Computed values

Task: estimate the DFT-HSE06 result for NdSb5O12 (R-3m) (remark: 4f levels left out).
Answer: calculated band gap 4.7 eV

Q: What does Boltzmann equation in PET-MAD, on a structure that the potential relaxed and DFT didn't give for Ag4PbNiO6 (P3) (temperature: 300)?
A: The share of the lattice thermal conductivity that is tunnelling between modes at 300 K by the Boltzmann equation in a learned potential is 16.97 %, the share of the heat-carrying phonons' scattering that is by four-phonon collisions at 300 K by the Boltzmann equation in a learned potential is 10.5 %, the free path beyond which half of the heat is carried at 300 K by the Boltzmann equation in a learned potential is 5.2 nm, the lattice thermal conductivity along a at 300 K by the Boltzmann equation in a learned potential is 1.19 W/(m K), the lattice thermal conductivity along b at 300 K by the Boltzmann equation in a learned potential is 1.19 W/(m K) and the lattice thermal conductivity along c at 300 K by the Boltzmann equation in a learned potential is 2.08 W/(m K).

Q: What does DFT-r2SCAN give for Mg6PN3 (Ia-3)?
A: The density is 2.53 g/cm³, the energy above competing phases is 149 meV/atom and the cohesive energy is 3.56 eV/atom.

Task: estimate the r2SCAN+rVV10 result for Ge₂Sb₂Te₃ (#166).
Answer: magnetic moment 0.0 μB/atom

Q: What does a learned potential, quasi-harmonic to first order, on a structure that the potential relaxed and DFT didn't give for Ir2Si3Te3 (R-3)?
A: The mean linear thermal expansion at 300 K by a learned potential is 6.4 10⁻⁶/K, the mean linear thermal expansion from 300 to 1000 K by a learned potential is 6.9 10⁻⁶/K, the mean Grüneisen parameter at 300 K by a learned potential is 1.35, the thermal pressure coefficient at 300 K by a learned potential is 2.37 MPa/K, the thermal expansion along a at 300 K by a learned potential is 6.3 10⁻⁶/K and the thermal expansion along b at 300 K by a learned potential is 6.3 10⁻⁶/K.

Task: estimate the isotropic Eliashberg theory in PBEsol result for Nb₄MoGaAl₂ (#140).
Answer: superconducting temperature by isotropic Eliashberg theory 6.1 K

Q: What does r2SCAN+rVV10 give for Sr4Au2BiSb (P4/mmm) (remark: with spin-orbit coupling)?
A: The energy above competing phases is 31 meV/atom.

Task: estimate the DFT-r2SCAN result for ZnSbAs (P41212).
Answer: density 5.38 g/cm³ and cohesive energy 2.42 eV/atom

Q: What does DFT-r2SCAN give for Ba₃Ca₄Ru (#12)?
A: The density is 2.96 g/cm³, the cohesive energy is 2.49 eV/atom and the states at Fermi level is 0.83 per eV per atom.

Q: What does a fit to the RPA's screening (on r2SCAN's bands) give for YAgTe2 (P3m1)?
A: The inverse range of the screening is 1.20 Å⁻¹.

Q: What does r2SCAN+rVV10 give for Cs₂ScRe(CN)₆ (#225)?
A: The density is 3.51 g/cm³, the energy above competing phases is -18 meV/atom and the cohesive energy is 6.08 eV/atom.

Q: What does HSE06, with r2SCAN's spin-orbit correction give for GaCl₂F (#71) (wavelength: 193, thickness: 2000, diameter: 80, bias: 5, gap: HSE06, bands: semilocal)?
A: The calculated band gap in the photodiode is 5.21 eV.

Q: What does DFT-PBEsol give for LiNi₂Be (#225)?
A: The bulk modulus is 140 GPa.

Q: What does DFT-r2SCAN give for AgPdAuO₄ (#10)?
A: The volume is 16 Å³/atom.

Q: What does DFT-r2SCAN give for TiMo₂C₂ (#166)?
A: The formation energy is -0.5 eV/atom.

Q: What does DFT-r2SCAN give for ScZrTe₃ (#160)?
A: The bulk modulus is 23 GPa.

Q: What does r2SCAN+D4 give for a (011̄8)-oriented surface of Ta₆C₅ (#166)?
A: The surface energy is 2.5 J/m2.

Task: estimate the r2SCAN+rVV10 result for PdAu2Si2Se6 (Pbam).
Answer: magnetic moment 0.0 μB/atom

Q: What does r2SCAN+rVV10 give for Hg2Ta3Se6 (P3m1)?
A: The volume is 24 Å³/atom.

Task: estimate the DFT-r2SCAN result for TiW₃B₄ (#25).
Answer: density 12.97 g/cm³, energy above competing phases 10 meV/atom, cohesive energy 7.27 eV/atom and states at Fermi level 0.34 per eV per atom

Task: estimate the r2SCAN with independent particles and HSE06's gap, at 589 nm result for La2Ti2SiO9 (C2/m).
Answer: birefringence at 589 nm, if that lies below the direct gap 0.109 and refractive index at 589 nm, if that lies below the direct gap 2.11

Task: estimate the DFT-r2SCAN result for Zn₃In₂As₂Se₂S (#44).
Answer: volume 24 Å³/atom

Task: estimate the DFT-r2SCAN result for chalcopyrite InGaP2 (I-42d).
Answer: electronic permittivity by r2SCAN 9.54

Task: estimate the DFT-r2SCAN result for Zr₈Re (#12).
Answer: magnetic moment 0.0 μB/atom

Task: estimate the r2SCAN+U result for double perovskite Sr₂CuTeO₆.
Answer: bulk modulus 134 GPa

Q: What does G0W0 from r2SCAN (with r2SCAN's spin-orbit coupling added) give for MgAl₂SiAs₄ (#82)?
A: The calculated least direct gap by G0W0 with spin-orbit coupling is 2.11 eV and the calculated excess of the least direct gap over the band gap by G0W0 with spin-orbit coupling is 0.05 eV.

Q: What does r2SCANh give for GeIrS₂ (#14)?
A: The calculated least direct gap is 1.03 eV, the calculated band gap with spin-orbit coupling is 0.74 eV, the density is 7.59 g/cm³ and the energy above competing phases is 69 meV/atom.

Q: What does DFT-r2SCAN give for the (001) surface of LiY2Au6 (I4/mmm)?
A: The surface energy is 0.9 J/m2.

Task: estimate the DFT-r2SCAN result for BaMgPb (#129).
Answer: density 5.99 g/cm³, energy above competing phases -89 meV/atom, cohesive energy 2.83 eV/atom and states at Fermi level 0.08 per eV per atom

Task: estimate the r2SCAN+rVV10 result for CaIn2Te3 (P-3m1).
Answer: density 5.89 g/cm³, energy above competing phases 68 meV/atom, cohesive energy 3.37 eV/atom and states at Fermi level 0.42 per eV per atom

Q: What does linear response in r2SCAN give for ScNi2B2C (I4/mmm)?
A: The electron-phonon coupling λ is 1.30.

Q: What does DFT-r2SCAN give for Mn2Co4GeSi (R-3m)?
A: The density is 8.30 g/cm³, the energy above competing phases is 2 meV/atom, the cohesive energy is 4.60 eV/atom and the states at Fermi level is 0.28 per eV per atom.